Calculated properties

At the transition-state theory on rev-vdW-DF2//r2SCAN+rVV10 level, the reaction Hf(NO3)4 → HfN4O12* (with its ring open) at a full inhibitor layer of acetic acid (bound by AcOH → C2H3O2* + ½ H2; 7.4 per nm²), less one molecule per cell, on bare W(110) (1.48 nm² cell, gas at 10 Pa) (remark: not checked against measurements; a higher saddle may lie on the way; an unconfirmed saddle; the adsorbed precursor is ionized, so this holds only at about one per cell; the inhibitors move aside, over an unknown barrier; with estimated vibrations) shows a lg(r_net / s⁻¹) per site, competing pathways excluded, T = 150 °C of 4.1, a lg(r_net / s⁻¹) per site, competing pathways excluded, T = 250 °C of 4.0 and a lg(r_net / s⁻¹) per site, competing pathways excluded, T = 350 °C of 2.6.
At the transition-state theory on r2SCAN+rVV10 level, the reaction [C6H6N]* + HfCp2Cl2 → Cl* + [C6H6N]Hf(C5H5)2Cl (HfCp2Cl2 = dichlorobis(cyclopentadienyl)hafnium) at a full inhibitor layer of aniline (bound by aniline + OH* → C6H6N* + H2O; 4.2 per nm²), less one molecule per cell, on amorphous HfO2 with 6.7×10¹⁴ OH/cm² (A = 1.19 nm², P = 10 Pa) (remark: not checked against measurements; from a constrained structure, not a true saddle; one patch of a glass that a learned potential made; with estimated vibrations) shows a lg(r_net / s⁻¹) per site, competing pathways excluded, T = 150 °C of -16.2, a lg(r_net / s⁻¹) per site, competing pathways excluded, T = 250 °C of -13.2 and a lg(r_net / s⁻¹) per site, competing pathways excluded, T = 350 °C of -11.1.
At the transition-state theory on optB88-vdW//r2SCAN+rVV10 level, the reaction [C2H3O2]* + Hf(OiPr)4 → OiPr* + [C2H3O2]Hf(OiPr)3 (Hf(OiPr)4 = tetraisopropoxohafnium) at a full inhibitor layer of acetic acid (bound by AcOH + OH* → C2H3O2* + H2O; 3.4 per nm²), less one molecule per cell, on amorphous SiO2 with 4.1×10¹⁴ OH/cm² (A = 1.45 nm², P = 10 Pa) (remark: not checked against measurements; an unconfirmed saddle; one patch of a glass that a learned potential made; the slab has a lower form; with estimated vibrations) shows a lg(r_net / s⁻¹) per site, competing pathways excluded, T = 150 °C of 0.6, a lg(r_net / s⁻¹) per site, competing pathways excluded, T = 250 °C of 3.6 and a lg(r_net / s⁻¹) per site, competing pathways excluded, T = 350 °C of 3.4.
At the transition-state theory on ωB97M-V//r2SCAN+rVV10 level, the reaction N-H* + BuCCH → N-(BuCCH·H)* (BuCCH = 1-hexyne) on amorphous Si3N4 with 4.3 NH2 and 4.3 NH per nm² (1.16 nm² cell, gas at 10 Pa) (remark: r2SCAN+rVV10 missed its lab check on sticking probabilities; its edge-sharing tetrahedra may be unusually reactive; one patch of a glass that a learned potential made; the slab has a lower form; with estimated vibrations) shows a lg(r_net / s⁻¹) per site, competing pathways excluded, T = 150 °C of -15.5, a lg(r_net / s⁻¹) per site, competing pathways excluded, T = 250 °C of -12.8, a lg(r_net / s⁻¹) per site, competing pathways excluded, T = 350 °C of -11.0 and a lg(r_net / s⁻¹) per site, competing pathways excluded, T = 450 °C of -9.7.
According to transition-state theory on optB88-vdW//r2SCAN+rVV10, the reaction Hf(NMe2)4 → Hf(NMe2)3* + NMe2* (Hf(NMe2)4 = tetrakis(dimethylamido)hafnium) at a full inhibitor layer of acetylacetone (enol) (bound by Hacac → C5H7O2* + ½ H2; 3.3 per nm²), less one molecule per cell, on bare (110) face of molybdenum (A = 1.54 nm², P = 10 Pa) (remark: not checked against measurements; an unconfirmed saddle; the product can fall back, so it assumes a further step that takes 1 s; with estimated vibrations) has a lg(r_net / s⁻¹) per site, competing pathways excluded, T = 150 °C of -11.1, a lg(r_net / s⁻¹) per site, competing pathways excluded, T = 250 °C of -10.2 and a lg(r_net / s⁻¹) per site, competing pathways excluded, T = 350 °C of -10.8.
According to transition-state theory on r2SCAN+rVV10, the reaction Hf(NMe2)4 → HfC8H24N4(H2)* (in which the surface's O-H bond parts, with what it took from the surface in brackets; Hf(NMe2)4 = tetrakis(dimethylamido)hafnium) at a full inhibitor layer of (dimethylamino)trimethylsilane (bound by SiMe3(NMe2) + H* → SiC3H9* + C2H7N; 2.7 per nm²), less one molecule per cell, on amorphous WO3 with 4.1 OH per nm² (a model of tungsten's native oxide) (1.46 nm² cell, gas at 10 Pa) (remark: not checked against measurements; an unconfirmed saddle; one patch of a glass that a learned potential made; the product can fall back, so it assumes a further step that takes 1 s; with estimated vibrations) has a lg(r_net / s⁻¹) per site, competing pathways excluded, T = 150 °C of -11.6, a lg(r_net / s⁻¹) per site, competing pathways excluded, T = 250 °C of -12.9 and a lg(r_net / s⁻¹) per site, competing pathways excluded, T = 350 °C of -13.9.
At the transition-state theory on r2SCAN+rVV10 level, the reaction Ru(chd)(CO)3 → C9H7O3Ru* + H* (by C-H scission; Ru(chd)(CO)3 = tricarbonyl(1,3-cyclohexadiene)ruthenium) at a full inhibitor layer of butanethiol (bound by BuSH → C4H9S* + ½ H2; 5.7 per nm²) on bare (0001) face of ruthenium (A = 1.57 nm², P = 10 Pa) (remark: not checked against measurements; from a constrained structure, not a true saddle; the final products' energy is unknown; with estimated vibrations) shows a lg(r_net / s⁻¹) per site, competing pathways excluded, T = 150 °C of -65.2, a lg(r_net / s⁻¹) per site, competing pathways excluded, T = 250 °C of -53.5 and a lg(r_net / s⁻¹) per site, competing pathways excluded, T = 350 °C of -45.5.
According to transition-state theory on optB88-vdW//r2SCAN+rVV10, the reaction Ta(NMe2)5 → Ta(NMe2)4* + NMe2* (Ta(NMe2)5 = pentakis(dimethylamido)tantalum) on bare Co(0001) (0.84 nm² cell, gas at 10 Pa) (remark: r2SCAN+rVV10 missed its lab check on sticking probabilities; crowded by its periodic images; the product can fall back, so it assumes a further step that takes 1 s; with estimated vibrations) has a lg(r_net / s⁻¹) per site, competing pathways excluded, T = 150 °C of -3.7, a lg(r_net / s⁻¹) per site, competing pathways excluded, T = 250 °C of -4.0, a lg(r_net / s⁻¹) per site, competing pathways excluded, T = 350 °C of -5.9 and a lg(r_net / s⁻¹) per site, competing pathways excluded, T = 450 °C of -7.3.